| formula | space group | system | method | remark | surface energy σ [J/m2] |
|---|---|---|---|---|---|
| tetragonal TiAl8 | I4/mmm | (001) surface plane, 3.9-Å-thick slab | PBEsol | - | 1.37 |
| rhombohedral SnGeSeTe | R3m | (010) surface plane, 4.2-Å-thick slab | HISS | doubtful: it includes the strain energy of another functional's geometry | 0.13 |
| monoclinic ScPd6Ga2 | C2/m | (010) surface plane, 6.7-Å-thick slab | PBEsol | doubtful: the cells may differ in a second way, such as a distortion that only some of them made, so their differences needn't come from the stated change | 1.36 |
| orthorhombic Ir2Rh | Immm | (001) surface plane, 12.1-Å-thick slab | HSE06 | doubtful: it includes the strain energy of another functional's geometry | 3.53 |
| MgZnS2 | Pmn21 | (100) surface, 11.7 Å film | PET-OMAD-S (machine-learned potential) | - | 0.48 |
| orthorhombic BaMg2O3 | Immm | (100) surface plane, 5.3-Å-thick slab | MACE-MPA-0 (machine-learned potential) | - | 1.20 |
| cubic Rh3Sn | Pm-3m | (111) surface plane, 6.8-Å-thick slab | SCAN+rVV10 | - | 1.62 |
| orthorhombic MgNiSn2 | Cmmm | (100) surface plane, 9.2-Å-thick slab | r²SCAN+rVV10 | doubtful: it includes the strain energy of another functional's geometry | 1.01 |
| hexagonal MgZrAl | P-62m | (10-10) surface plane, 6.8-Å-thick slab | r²SCAN | - | 1.61 |
| orthorhombic W2Mo | Cmcm | (001) surface plane, 6.7-Å-thick slab | LDA (VWN) | doubtful: it includes the strain energy of another functional's geometry | 3.60 |
| monoclinic InBNP | Cm | (010) surface plane, 4.5-Å-thick slab | vdW-DF2 | doubtful: it includes the strain energy of another functional's geometry | 0.06 |
| monoclinic TaW2Mo8 | C2/m | (110) surface plane, 8.3-Å-thick slab | r²SCAN+SOC | doubtful: it includes the strain energy of another functional's geometry | 3.44 |
| orthorhombic CaPdIn2 | Cmcm | (001) surface plane, 11.6-Å-thick slab | vdW-DF2 | doubtful: it includes the strain energy of another functional's geometry | 0.62 |
| rhombohedral CaScSe2 | R-3m | (11-20) surface plane, 5.9-Å-thick slab | r²SCAN | - | 0.91 |
| tetragonal ZnCN2 | I-42d | (110) surface plane, 9.3-Å-thick slab | r²SCAN | - | 0.41 |
| hexagonal BaPdIn | P-62m | (10-10) surface plane, 6.7-Å-thick slab | PBEsol | - | 0.66 |